DFT results

## Mg3ZnV2O8 (R-3m), +2.4% uniaxial strain along [0001], other dimensions held
HSE06 results
highest spin magnetic moment among all atomic sites: 1.101 Bohr magnetons

## Hf2N2O (I4/mmm, tetragonal)
PBEsol results
remark: doubtful
cell volume per atom: 17.0 Å3/atom

## Ca2HgO3 (P-3m1, trigonal)
SevenNet-0+D3(BJ) (machine-learned potential) results
minimum optical phonon frequency ω_min at the Γ point (imaginary modes negative): 84.11 cm-1

## Pd5NiGe4 (Pm)
MS0 results
electronic density of states near the Fermi level (within about 0.2 eV): 0.189 states/eV per atom

## HfZr3Se6Te2 (P3m1, trigonal), under 4.5 GPa
r²SCAN+D3(BJ) results
volume change: -9.809 %

## HgWO4 (mercuric tungstate) (I41/a, tetragonal)
PBEsol results
volumetric mass density: 9.599 g/cm^3
average nearest-neighbor distance: 1.907 Å
length of lattice vector a: 5.280 Å
cell length c: 11.13 Å
mean bond length between the Hg site and its 8 nearest neighbours: 2.449 Å
measured: HgWO4 (monoclinic, C2/c): density 9.212 g/cm³

## Fr2AsOF5 (I4mm, tetragonal)
r²SCAN+D4 results
heat of formation: -2.55 eV/atom

## Ru3Cu4 (R3m)
r2SCAN results
electronic density of states near the Fermi level (within about 0.2 eV): 0.876 states/eV per atom

## As2SSe2 (C2/m, monoclinic)
r²SCAN+D4 results
heat of formation: -0.13 eV/atom

## MnGeS4 (C2/m)
PBEsol results
remark: doubtful: it includes the strain energy of another functional's geometry
heat of formation: -0.46 eV/atom

## MgZn5S4Se2 (P3m1), at 2 GPa
HSE06 results
length of lattice vector a: 3.886 Å
cell length c: 19.18 Å
volumetric mass density: 4.219 g/cm^3
average nearest-neighbor distance: 2.363 Å
shortest Mg–neighbor distance in the first coordination shell: 2.430 Å
distance from magnesium to the furthest atom in its first coordination sphere: 2.469 Å

## P (elemental phosphorus) (R-3m, rhombohedral)
HSE03 results
theoretical energy band gap: 0.00 eV
measured: P (black phosphorus, orthorhombic, Cmce): band gap 0.34 eV (direct, bulk, approximate)